Computed values

formula  symmetry  method  result
Gd(CN2)F  Pnma  r2SCAN  mass density 5.12 g/cc; energy relative to competing phases 69 meV/atom; cohesive energy of the solid 6.18 eV atom⁻¹
Hf₅C₄N  R-3m, no. 166  r2SCAN  mass density 12.84 g/cc; energy relative to competing phases 12 meV/atom; cohesive energy of the solid 8.00 eV atom⁻¹; Fermi-level density of states 0.15 per eV per atom